Simulation summary

RPBE ΔSCF on r²SCAN+rVV10 geometries gives a surface Co atom (bonded to 9 Co, and to 2 C of the adsorbate; 0.1 Å above the adsorbate-free surface's top heavy atom; one of 2 alike) beside intact adsorbed PhSH on clean (0001) surface of cobalt (coverage 1.19 × 10¹⁴ cm⁻²) (remark: its lab check passed, but had no case like this; at best metastable, as a reacted form is lower; about the mean of a spin-split line) a Co 2p3/2 chemical shift referenced to the substrate's own Co 2p3/2 line of -0.11 eV.
r²SCAN ΔSCF on r²SCAN+rVV10 geometries gives a surface Co atom (bonded to 7 Si, and to N of the adsorbate; 0.4 Å below the adsorbate-free surface's top heavy atom) beside intact adsorbed benzotriazole on uncovered (111) face of CoSi2 with a terminal silicon–cobalt–silicon trilayer (coverage 0.91 × 10¹⁴ cm⁻²) (remark: its lab check passed, but had no case like this) a Co 2p3/2 chemical shift referenced to the substrate's own Co 2p3/2 line of 0.06 eV, an initial-state contribution to the Co 2p3/2 core-level shift relative to the substrate peak of 0.27 eV and a final-state contribution to the Co 2p3/2 core-level shift relative to the substrate peak of -0.21 eV.
r²SCAN ΔSCF on r²SCAN+rVV10 geometries predicts that a Co atom (bonded to 7 C, and to 2 Hf of the surface) of intact adsorbed CoCp(CO)2 on bare m-HfO2(001) surface (coverage 0.95 × 10¹⁴ cm⁻²) (remark: not checked against measurements; the surface is metastable, as it has a lower form; a bond of the surface opens; less sure for a transition metal in a compound) has a core-level Co 2p3/2 binding-energy shift relative to Co bonded to 7 C in gaseous CoCp(CO)2 of -1.31 eV, an initial-state part of the Co 2p3/2 shift (relative to Co bonded to 7 C in gaseous CoCp(CO)2) of 0.34 eV and a final-state (screening) part of the Co 2p3/2 shift (relative to Co bonded to 7 C in gaseous CoCp(CO)2) of -1.65 eV.
RPBE ΔSCF on r²SCAN+rVV10 geometries gives a Co atom (in C3CoO3; bonded to 3 C, and to 2 Si and Ti of the surface) of reacted Co(CO)3(NO) (split into C3CoO3 (on Si and Ti), N (on Si and Ti) and O (on Si and Ti)) on clean C54-TiSi2(001) (coverage 0.64 × 10¹⁴ cm⁻²) (remark: not checked against measurements; the thin slab distorts; the surface is metastable, as it has a lower form; other products may be lower; less sure for a transition metal in a compound) a vacuum-referenced Co 2p3/2 BE shift (WF of the adsorbate-free surface added) from Co coordinated to N and 3 C in Co(CO)3(NO) vapor of -3.94 eV.
r²SCAN ΔSCF on r²SCAN+rVV10 geometries predicts that a Co atom (bonded to 3 C, and to 2 Si and 2 Ni of the surface) of intact adsorbed CoCp(CO)2 on clean NiSi(010) (Pnma setting, b the shortest axis) (coverage 0.89 × 10¹⁴ cm⁻²) (remark: not checked against measurements; the thin slab distorts; the surface is metastable, as it has a lower form; partly dissociated, with a bond stretched by over 18%; less sure for a transition metal in a compound) has a core-level Co 2p3/2 binding-energy shift (relative to Co bonded to 7 C in gaseous CoCp(CO)2, after adding the adsorbate-free surface's work function) of -2.76 eV, an initial-state part of the Co 2p3/2 shift (relative to Co bonded to 7 C in gaseous CoCp(CO)2, after adding the adsorbate-free surface's work function) of 0.16 eV and a final-state (screening) part of the Co 2p3/2 shift (relative to Co bonded to 7 C in gaseous CoCp(CO)2, after adding the adsorbate-free surface's work function) of -2.92 eV.
HSE06 ΔSCF on r²SCAN+rVV10 geometries predicts that a Co atom (bonded to 7 C, and to Si of the surface) of intact adsorbed CoCp(CO)2 on dried a-SiO2 slab with a free OH coverage of 1.4 nm⁻² and strained Si exposed at the surface (coverage 0.69 × 10¹⁴ cm⁻²) (remark: not checked against measurements; one small patch, and a learned potential made the glass; the surface is metastable, as it has a lower form; at best metastable, as a reacted form is lower; less sure for a transition metal in a compound) has a core-level Co 2p3/2 binding-energy shift relative to Co bonded to 7 C in gaseous CoCp(CO)2 of 1.18 eV.
r²SCAN ΔSCF on r²SCAN+rVV10 geometries predicts that a Co atom (bonded to 5 C and Co, and to Ge of the surface) of intact adsorbed dicobalt hexacarbonyl tert-butylacetylene on bare Ge(100) p(2×2) surface with tilted dimers (coverage 0.78 × 10¹⁴ cm⁻²) (remark: not checked against measurements; partly dissociated, with a bond stretched by over 18%; less sure for a transition metal in a compound) has a core-level Co 2p3/2 binding-energy shift (relative to Co bonded to 5 C and Co in gaseous CCTBA) of -1.79 eV, an initial-state part of the Co 2p3/2 shift (relative to Co bonded to 5 C and Co in gaseous CCTBA) of -0.06 eV and a final-state (screening) part of the Co 2p3/2 shift (relative to Co bonded to 5 C and Co in gaseous CCTBA) of -1.73 eV.
RPBE ΔSCF on r²SCAN+rVV10 geometries predicts that a Co atom (in C11H10Co2O5; bonded to 5 C, and to Cu of the surface) of the adsorbed product of the step CCTBA → CO* + C11H10Co2O5* (CCTBA dissociates at its Co-C bond) on clean (111) surface of copper (coverage 1.14 × 10¹⁴ cm⁻²) (remark: not checked against measurements; the product may have lower forms; less sure for a transition metal in a compound) has a core-level Co 2p3/2 binding-energy shift (relative to Co bonded to 5 C and Co in gaseous CCTBA, after adding the adsorbate-free surface's work function) of -2.55 eV.